Calculated properties

formula; symmetry; system; method; remark; result
amorphous In-Ga-Zn oxide (In:Ga:Zn = 1:1:2); -; "O atom (bonded to 3 In; 3.28 Å from the defect) at an O vacancy holding two H (charge +2; as one H on metal and a hydroxyl; the missing O was bonded to 3 In and 1 Zn; nearest metals Zn at 1.9 Å, In at 2.0 Å, In at 2.3 Å, In at 2.9 Å and Zn at 3.7 Å)"; LAK on r2SCAN geometries; "such values missed their lab check; a learned potential made the glass"; ¹⁷O quadrupolar coupling constant C_Q 2.86 MHz
Si0.5Ge0.5(100)-(2×1), with one Cl on each dimer atom; -; "etch step (*Ge)SiCl3 → *GeCl + SiCl2(g) (SiCl2 leaving; once the site has reacted with 2 Cl2), at the Si that starts bonded to Cl at 2.07, Cl at 2.07, Cl at 2.08, Cl at 2.69 and Ge at 2.55 Å, whose 2.07 Å bond breaks, whose 2.55 Å bond breaks, 1.22 nm² cell"; r2SCAN+rVV10; "not checked against measurements; includes the strain of a crowded layer; may include the relief of strain in an etched pit; one random arrangement of the alloy; other bonds change too"; reaction energy (to the adsorbed products, before desorption) 0.95 eV
F-covered Si(100)-p(2×1) with all dimers doubly occupied (one F per dimer Si); -; "surface Si atom (bonded to F and 2 Si, and to C of the adsorbate; 1.4 Å below the adsorbate-free surface's top heavy atom) beside reacted acetic acid (inserted into a surface Si-Si bond), 0.85 nm⁻² coverage"; HSE06 ΔSCF on r2SCAN+rVV10 geometries; other products may be lower; "Si 2p3/2 core-electron binding energy (CEBE) from the adsorbate-free substrate's vacuum level on a scale anchored to one measured line 107.04 eV; Si 2p3/2 BE shift from the substrate signal 1.32 eV"
gas-phase dissociation SiMe2(nBu) → SiMe(nBu) + CH3; -; -; CCSD(T)//ωB97X-D3(BJ); not checked against measurements; energy required to break the bond at T = 0 K 2.68 eV
the reaction CHCHCHCHCHCH* → CHCHCHCHCHC* + H* on Ni(111); -; -; rev-vdW-DF2; -; "length of the breaking C-H bond in the transition state 1.74 Å; absolute value of the transition-state imaginary frequency, frozen slab 743 cm-1; net charge on the adsorbate at the saddle point (Bader partitioning) -0.88 e; ZPE(TS) − ZPE(reactant state) -0.13 eV"
beta-SiC; -; B_C, minimum-energy configuration at every charge state; HSE06; "the spin is unsure; not checked against measurements"; "(+/0) thermodynamic transition level above the valence band edge 0.17 eV; pressure coefficient of the energy separation from the VBM up to the (+1/0) level 1 meV/GPa; shift per unit pressure of the (+1/0) trap depth measured from the conduction band edge, EC − ET -4 meV/GPa"
rhombohedral NbLiO3; R3c; W_i, optimal growth conditions for doping, W at 0 eV on a chemical-potential scale where the pure element is 0; r2SCAN with HSE06 band edges; "a lower state may be missing; not checked against measurements"; "defect formation energy ΔHD,q (q = +4, EF = EV) -12.15 eV; defect formation energy ΔHD,q (q = +3, EF = EV) -8.54 eV; defect formation energy ΔHD,q (q = +1, EF = EV) -0.85 eV; defect formation energy ΔHD,q (q = 0, EF = EV) 3.13 eV"
bare Pt(111) surface; -; one impact of a neutral 6.8 eV Xe atom, polar angle of incidence 45°, impact parameters of 1.31 Å and 1.61 Å with respect to two first-layer Pt atoms, surface temperature 0 K, evaluated when the force on the projectile peaks; r2SCAN molecular dynamics; one trajectory, not a mean; "projectile force F_proj 7.7 eV/Å; distance r from the incident particle to the nearest Pt atom 2.29 Å; signed depth of the projectile from the uppermost host atom (positive downward) -1.79 Å; projectile KE 3.44 eV"
amorphous Ga-Zn oxide (Ga:Zn = 1:5); -; "Ga atom (neighbours O at 1.80, 1.84, 1.89 and 1.89 Å; nearest metal Zn at 2.65 Å; 3.98 Å from the defect) at an O vacancy holding one H (charge 0; as H on metal; the missing O was bonded to 4 Zn; nearest metals Zn at 1.8 Å, Zn at 1.8 Å, Zn at 2.2 Å, Zn at 2.7 Å and Zn at 3.3 Å)"; r²SCAN; "not checked against measurements; a learned potential made the glass; it may ionize in a larger cell; this method's Ga and In couplings were 30 to 70% too small in two measured radicals; the isotropic part lacks core polarization; this form is never the stable one in HSE06"; "⁶⁹Ga Fermi-contact hyperfine constant 104 MHz; smallest-magnitude principal value of the ⁶⁹Ga hyperfine tensor 102 MHz; ⁶⁹Ga HFC tensor principal value of intermediate magnitude 102 MHz; ⁶⁹Ga hyperfine coupling Azz (largest-magnitude principal value) 110 MHz"
freestanding (100)-oriented HfO2 thin film 6 cation layers thick, cut from the ferroelectric orthorhombic Pca2_1 phase; -; polar direction c, 3 O → 2 N exchanges at a density of 1 per 25 Å² on each side; r2SCAN+rVV10; not checked against measurements; "surface excess stress parallel to the cell edge of length 5.01 Å (positive values indicate tension) -4.43 N/m; surface stress perpendicular to the 5.01 Å cell edge (tensile positive) -3.59 N/m; magnitude of the shear component of the surface stress along the 5.01 Å axis 3.10 N/m"
Li4Ba3Sn8; C2/m; r2SCAN structure, axes b < c < a; r2SCAN + spin-orbit coupling + Boltzmann transport with a constant relaxation time; "the same calculation in r2SCAN missed its lab check on Hall coefficients for a constant mean free path; a component's sign depends on the scattering that is assumed; so anisotropic that a polycrystal's value can lie far from the mean"; ordinary ⟨RH⟩ (295 K, B → 0, orientation average) -11.0 ×10⁻¹⁰ m³/C
4H-SiC(1-100)/SiO2 interface structure; -; mean line of the regular C atoms inside the 4H-SiC in a stack; r2SCAN ΔSCF on HSE06 geometries; one small model of the interface; BE(C 1s) from the valence-band edge EV of 4H-SiC after calibration against a single measured line 281.82 eV
aqueous conversion of [TiF(H2O)5]²⁺ (octahedral, doublet) to [TiF(H2O)6]²⁺ (pentagonal bipyramidal, doublet); -; balanced with H2O(l); r2SCAN-D4/SMD//B3LYP-D4 with no outer waters; not checked against measurements; standard Gibbs energy change at 25 °C 25.8 kJ/mol
atomic P adsorbed on Mo(321); -; -; r2SCAN+rVV10//rev-vdW-DF2; the same calculation in rev-vdW-DF2 missed its lab check; formation energy referenced to gas-phase PH3 and H2 -2.86 eV
amorphous InGaZnO4 of low density (5.53 g/cm³); -; "In atom (bonded to 4 O and 1 H; to 5 O without the defect; 2.32 Å from the defect) at an O vacancy holding two H (charge +2; as one H on metal and a hydroxyl; the missing O was bonded to 4 In; nearest metals In at 2.3 Å, In at 2.3 Å, In at 2.3 Å, In at 2.6 Å and Ga at 3.6 Å)"; LAK on r2SCAN geometries; "such values missed their lab check, which had only other elements; a learned potential made the glass"; QCC C_Q for In-115 262 MHz
SO2 adsorbed on bare Co(0001); -; coverage 1.19 per nm², intact; r2SCAN+rVV10; -; "sum of the net atomic Bader charges over the adsorbate -0.93 e; work function change upon adsorption -0.07 eV; magnitude of the net Hirshfeld spin moment on the adsorbate 0.08 μB"
WOF4 + Si2H6 → WH(O)F3 + SiH3SiH2F TS (ligand exchange, gas phase); -; singlet-state reaction; ωB97X-V; -; "forming Si–F bond length 1.95 Å; BO_Mayer(Si–F) of the forming bond 0.47"
neutral Ne atom interacting with a neutral Cs atom in vacuum; -; lowest-energy state found, μ > 0 for Cs(δ+) polarity; scalar-relativistic r2SCAN; -; "μ at 1.2 Å separation 1.84 D; μ at 1.3 Å separation 1.37 D; μ at 1.4 Å separation 1.01 D; μ at 1.5 Å separation 0.70 D; μ at 1.6 Å separation 0.41 D; μ at 1.8 Å separation -0.01 D"
aqueous oxidation of the Si-C bond of Si(OSiH3)3-CH3 (a cluster model of a low-k organosilicate) by H2O2 with F⁻; -; +3 explicit H2O, [preassociated etchant] = 1 M, stepwise oxidation; r2SCAN-D4/SMD//B3LYP-D4; this method missed its lab check; "free energy of the pre-reaction complex with respect to the isolated reactants at 25 °C 26.6 kJ/mol; ΔG‡(TS1) vs. separated reactants (Si–O formation + H transfer, 25 °C) 74.2 kJ/mol; ΔG(INT) vs. separated reactants (adduct, 25 °C) 69.4 kJ/mol; Gibbs energy of the second transition state relative to the separated reactants (C-O forms, Si-C breaks, O-O breaks and H transfer, 25 °C) 102.5 kJ/mol; G_rel of the product complex (25 °C, reference: infinitely separated reactants) -310.6 kJ/mol"
Cl loss from adsorbed cyclo[CH(SiCl2)CHCHCHCH] to give adsorbed cyclo[CH(SiCl)CHCHCHCH] and adsorbed Cl on Sc/Si-terminated ScSi(010) (axes ordered c < a < b); -; -; optB88-vdW//rev-vdW-DF2; "not checked against measurements; the program warned about an electronic state"; reaction energy at infinite separation of the adsorbed species 0.22 eV
orthorhombic Ta3N5; -; O_N, occupying 8f with 3 Ta neighbours averaging 2.01 Å, O at -3.82 eV and N at -1.02 eV relative to the elemental phases; r2SCAN with HSE06 band edges + a hydrogenic model with r2SCAN's band mass; not checked against measurements; defect formation energy ΔHD,q (q = 0, EF = EV) 0.42 eV
amorphous Si3N4 with 4.3 NH2 and 4.3 NH per nm²; -; "reaction N-H* + Ru(tmm)(CO)3 → N-Ru(CO)3(tmm·H)* (Ru(tmm)(CO)3 = tricarbonyl(trimethylenemethane)ruthenium) at a full inhibitor layer of butyltrihydroxysilane (bound by Si(nBu)(OH)3 + NH2* → SiC4H11O3* + NH3; 3.4 per nm²), less one molecule per cell,, 1.16 nm² cell"; r2SCAN+rVV10; "one patch of a glass that a learned potential made; the reference layer relaxed to a lower form; the slab has a lower form"; "Bader atomic charge of the N atom taking part in the reaction, at the transition state -1.61 e; Bader atomic charge of the H atom taking part in the reaction, at the transition state 0.35 e; Bader atomic charge of the Ru atom taking part in the reaction, at the transition state 1.00 e; Bader atomic charge of the C atom taking part in the reaction, at the transition state -0.22 e"
ScAl3; Pm-3m; vacancy-mediated Ni diffusion, replacing aluminum, with an aluminum-site vacancy as its partner; PBEsol on r2SCAN geometries; "not checked against measurements; activation energies built on it missed their lab check"; "barrier to long-range 3D migration 1.25 eV; highest saddle-point energy for solute jumps, relative to the most stable solute–vacancy pair 1.25 eV"
m-phase HfO2 (P21/c) containing scandium at 3.12% and tantalum at 3.12% of all cations; -; zero pressure, one Hf30ScTaO64 SQS; PBEsol; not checked against measurements; "shortest pseudocubic lattice parameter 5.092 Å; intermediate pseudo-cubic cell parameter 5.169 Å; longest pseudocubic axis 5.267 Å"
aqueous cleavage of the Sn-O bond of Sn(OH)3-OIn(OH)2(H2O) (a cluster model of an oxide of In, Ga, Zn or Sn, such as IGZO or ITO) by HCl; -; with 3 extra waters treated explicitly, 1 mol L⁻¹ preassembled etchant, metal first coordinates the incoming group; ωB97M-V/SMD//B3LYP-D4; "this method missed its lab check; the metal has fewer neighbors than in many solids, so may react far more easily than its film; the metal may hold too few waters; ωB97M-V's barriers on metals are below measured ones; forms with a further bridge, which can be much lower, were left out"; "electronic part (gas phase) of the Gibbs activation barrier at 25 °C 79.1 kJ/mol; continuum solvation correction ΔΔG_solv to the free-energy barrier at 25 °C -20.5 kJ/mol; zero-point component ΔE_ZPE of the Gibbs activation energy at 25 °C 2.1 kJ/mol; thermal enthalpy component of the free energy barrier at 25 °C -3.1 kJ/mol; activation entropy term −TΔS‡ at 25 °C 5.9 kJ/mol"
isolated slab with 6 metal-atom layers built from bulk P42/nmc ZrO2 in the (110) orientation; -; hkl in the 3.6 × 3.6 × 5.2 Å cell setting, 1 HCl/26 Å² adsorbed on each face; r2SCAN on r2SCAN+rVV10 geometries; "not checked against measurements; the film left that phase as it relaxed, and what it became depends on the search"; "surface excess energy per unit area relative to the parent crystal and gaseous HCl at 0 K, averaged over both sides 0.267 J/m²; energy measured from the monoclinic (P21/c) bulk and a reservoir of free HCl at 0 K 153.2 meV per cation; integral adsorption energy per HCl, starting from the uncovered film (negative for exothermic uptake) -2.654 eV"
oxygen vacancy (V_O) in amorphous gallium zinc oxide with Ga:Zn = 1:2; -; 156-atom model no. 4; HSE06 (relaxed in HSE06); "a learned potential made the glass; not checked against measurements; the RPA puts such levels lower in energy"; +2/0 transition level depth below the conduction band edge, from the global-minimum site of each charge state 0.08 eV
GaSb; F-43m; slip by 1/2[1-10] on the (111) plane, on the shuffle plane; r²SCAN; not checked against measurements; "unstable stacking fault energy γ_usf with in-plane relaxation also allowed 981 mJ/m²; fractional slip displacement at the energy maximum, with lateral as well as normal relaxation 0.5"
bare Cu(111) surface; -; "reaction Zr(NMe2)4 → C8H23N4Zr* + H* (by C-H scission; Zr(NMe2)4 = tetrakis(dimethylamido)zirconium) at a full inhibitor layer of acetic acid (bound by AcOH → C2H3O2* + ½ H2; 6.7 per nm²), 1.48 nm² supercell, gas pressure 10 Pa"; transition-state theory on r2SCAN+rVV10; "not checked against measurements; an unconfirmed saddle; assumes that the H is carried off; the inhibitors move aside, over an unknown barrier; with estimated vibrations"; "log10 of net reaction events per site per second at 150 °C, disregarding competing reactions -8.5; log10 of net reaction events per site per second at 250 °C, disregarding competing reactions -7.7; log10 of net reaction events per site per second at 350 °C, disregarding competing reactions -7.2"
OH-terminated α-quartz SiO2(0001) (9.7 geminal silanols/nm²); -; etch step (*O)2SiF(OH) + HF(g) + HF(g) → (*O)SiF2(OH) + *OH + HF(g) (HF breaking the Si-O back bond, with a second HF as the proton's relay), cell area 1.44 nm²; ωB97M-V//r2SCAN+rVV10 with a CCSD(T) cluster correction; not checked against measurements; "coadsorption energy of the two molecules before reaction (negative = bound) -0.98 eV; net reaction energy including product desorption, relative to the separated reactants -0.03 eV; E(adsorbed products) − E(separated reactants) -0.48 eV"
amorphous In-Ga-Zn-O (In:Ga:Zn = 2:1:3); -; "O atom (bonded to 2 In and 1 Zn; to 3 In and 1 Zn without the defect; 3.13 Å from the defect) at an O vacancy (charge 0; the missing O was bonded to 2 In and 2 Zn; nearest metals Zn at 1.6 Å, In at 1.7 Å, In at 2.4 Å, Zn at 2.4 Å and Zn at 3.7 Å)"; HSE06 on r2SCAN geometries; "such values missed their lab check; a learned potential made the glass"; ¹⁷O quadrupolar coupling constant C_Q -5.11 MHz
(110) MgF2 surface; -; cell area 1.58 nm²; HSE06-D3(BJ)//r2SCAN+rVV10; -; "energy of the slab's highest occupied electronic state, with the vacuum level at zero -10.33 eV; CBM of the slab vs. vacuum -2.20 eV"